{"compound": "splitting of Hf(OH)3-OHf(OH)3 (model cluster for HfO2) at its Hf–O bond by the HF2⁻ anion together with the NH4⁺ cation in aqueous medium", "system": "extra explicit H2O: 3, etchant: 1 mol/L, preassociated, pathway: metal binds incoming ligand first", "method": "LC-ωPBE-D3(BJ)/SMD//B3LYP-D4", "remark": "this method missed its lab check; the metal has fewer neighbors than in many solids, so may react far more easily than its film; the metal may hold too few waters; ωB97M-V's barriers on metals are below measured ones; forms with a further bridge, which can be much lower, were left out", "ΔG‡(25 °C, largest rise from reactants or any earlier minimum, incl. off-path) [kJ mol⁻¹]": 83.3, "log10 of the reaction rate per bond in 1/s from the Eyring equation at 25 °C with the preassociated etchant complex at 1 M": -1.8}
{"compound": "F⁻-induced Si–Si bond scission in the silicon model cluster Si(SiH3)2(OH)–SiH3 in water", "system": "6 extra explicit H2O, [etchant] = 1 M, associative alternative to the lowest pathway found", "method": "LC-ωPBE-D3(BJ)/SMD//B3LYP-D4", "remark": "this method missed its lab check", "Gibbs free energy barrier at 25 °C (largest rise from the reactants or any preceding minimum) [kJ mol⁻¹]": 87.7}
{"compound": "HF2⁻-induced rupture of the Ge–O linkage of GeH3-OH in aqueous medium", "system": "3 extra explicit H2O, [etchant] = 1 M, associative alternative to the lowest pathway found", "method": "DLPNO-CCSD(T)/CBS//B3LYP-D4 plus ωB97M-V/SMD solvation", "remark": "this method missed its lab check; rough, as a constrained structure stands in for a saddle", "Gibbs free energy barrier at 25 °C (largest rise from the reactants or any preceding minimum) [kJ mol⁻¹]": 63.7}
{"compound": "Ga-As bond oxidation in an aqueous medium with H2O2 as the oxidizing agent (GaAs represented by a Ga(OH)2(H2O)-AsH2 cluster)", "system": "no additional explicit water molecules, 1 M etchant, stepwise oxidation", "method": "r2SCAN-D4/SMD//B3LYP-D4", "remark": "this method missed its lab check; B3LYP-D4 and ωB97M-V disagree, so the saddle may be misplaced; the metal has fewer neighbors than in many solids, so may react far more easily than its film; the metal may hold too few waters; ωB97M-V's barriers on metals are below measured ones", "Gibbs free energy barrier at 25 °C (largest rise from the reactants or any preceding minimum) [kJ mol⁻¹]": 65.5, "lg(k/s⁻¹) per bond from Eyring theory at 25 °C and c(etchant) = 1 mol/L": 1.3}
{"compound": "aqueous oxidation of the Si-Si bond of SiH2(OH)-SiH2PH2 (a cluster model of phosphorus-doped silicon) by H2O2", "system": "3 addl. explicit H2O, 1 M etchant, alt. path (not lowest found), stepwise oxidation", "method": "ωB97M-V/C-PCM//B3LYP-D4", "remark": "this method missed its lab check", "Gibbs free energy barrier at 25 °C (largest rise from the reactants or any preceding minimum) [kJ mol⁻¹]": 104.7}
{"compound": "wet-etch step in which aqueous H2O2 breaks the Si-O bond of the SiO2 cluster model Si(OH)3-OSi(OH)3 while keeping its own O-O bond", "system": "3 extra explicit H2O, [etchant] = 1 M, associative alternative to the lowest pathway found", "method": "ωB97M-V/SMD//B3LYP-D4", "remark": "this method missed its lab check", "Gibbs free energy barrier at 25 °C (largest rise from the reactants or any preceding minimum) [kJ mol⁻¹]": 86.1}
{"compound": "the aqueous cleavage of the Y-O bond of Y(OH)2(H2O)-OSi(OH)3 (a cluster model of a silicate of Y) by HF", "system": "3 further explicit waters, etchant at 1 mol/L, a path on which the metal first binds the new group", "method": "ωB97M-V/SMD//B3LYP-D4", "remark": "this method missed its lab check; the metal has fewer neighbors than in many solids, so may react far more easily than its film; the metal may hold too few waters; ωB97M-V's barriers on metals are below measured ones; forms with a further bridge, which can be much lower, were left out", "Gibbs free energy barrier at 25 °C (largest rise from the reactants or any preceding minimum) [kJ mol⁻¹]": 46.1, "lg(k/s⁻¹) per bond from Eyring theory at 25 °C and c(etchant) = 1 mol/L": 4.7}
{"compound": "water attack on Si(OH)3-Cl with Si–Cl bond rupture in aqueous media", "system": "in pure water, 3 extra waters treated explicitly, direct reaction without adduct formation, not the most favorable pathway found", "method": "ωB97M-V/SMD//B3LYP-D4", "remark": "this method missed its lab check", "Gibbs free energy barrier at 25 °C (largest rise from the reactants or any preceding minimum) [kJ mol⁻¹]": 41.9}